Q: What does r2SCAN give for Cs₂MgTe₂ in Cmc2₁?
A: The optical dielectric constant calculated with r2SCAN is 4.31.

Task: estimate the r2SCAN result for GaAl4P5 in Cmc21.
Answer: optical dielectric constant calculated with r2SCAN 7.74

Task: estimate the r2SCAN result for ZnAlAsSe in R3m.
Answer: optical dielectric constant calculated with r2SCAN 7.30

Q: What does r2SCAN give for Be₂GeS₄ in Pmn2₁?
A: The optical dielectric constant calculated with r2SCAN is 5.55.

Q: What does r2SCAN give for Zn₃BeAl₈O₁₆ in P6₃mc?
A: The optical dielectric constant calculated with r2SCAN is 3.17.

Q: What does r2SCAN give for Zn7(CN2)6(OH)F in Cm?
A: The optical dielectric constant calculated with r2SCAN is 3.31.

Q: What does r2SCAN give for mercury(II) metavanadate (HgV₂O₆) in C2/m?
A: The optical dielectric constant calculated with r2SCAN is 5.71.

Task: estimate the r2SCAN result for GeIrSe in Pbca.
Answer: optical dielectric constant calculated with r2SCAN 16.25

Q: What does r2SCAN give for RbTaS₂ in P6₃/mmc?
A: The optical dielectric constant calculated with r2SCAN is 10.07.

Q: What does r2SCAN give for LiMgAlF6 in P321?
A: The optical dielectric constant calculated with r2SCAN is 1.97.

Task: estimate the r2SCAN result for AgTeO₃ in P2₁/m.
Answer: optical dielectric constant calculated with r2SCAN 5.03

Q: What does r2SCAN give for CuNbO₃ in R3c?
A: The optical dielectric constant calculated with r2SCAN is 9.97.